r2SCAN predicts that SrMgZn2Ga2 (P-3m1) has an E_f of -0.34 eV per atom. r2SCAN gives GaCuBaF6 (C2) an E_f of -2.92 eV per atom. r²SCAN+rVV10 gives C18H28CoN14O2S2 (P-1) an E_f of -0.12 eV per atom. r2SCAN gives Ag3Mg2Ca3 (P63/mcm) an E_f of -0.25 eV per atom. r2SCAN gives Sn3NiLa4 (Pmm2) an E_f of -0.69 eV per atom. r2SCAN gives SrRh2SnSb (P4/nmm) an E_f of -0.75 eV per atom. r2SCAN predicts that NiSc2Si3 (Fmmm) has an E_f of -0.77 eV per atom. r²SCAN+rVV10 predicts that C12H22Cl2MgN10O6 (P-1) has an E_f of -0.46 eV per atom. r2SCAN gives Ce4NaS5 (I4/m) an E_f of -2.24 eV per atom. r2SCAN gives PdMg11Y (C2/m) an E_f of -0.15 eV per atom. r2SCAN gives Tb3Sm5N8 (R-3m) an E_f of -1.81 eV per atom. r2SCAN gives Pt4NiY2Si3 (P-4m2) an E_f of -1.06 eV per atom. r²SCAN+rVV10 gives RbGdSiSe4 (P21) an E_f of -1.43 eV per atom. r²SCAN+rVV10 gives VBaTe3 (Cmc21) an E_f of -1.05 eV per atom. r2SCAN gives ThCs2O3 (C2/m) an E_f of -2.69 eV per atom. r2SCAN gives Fe2Y3Ge7 (Cmmm) an E_f of -0.48 eV per atom.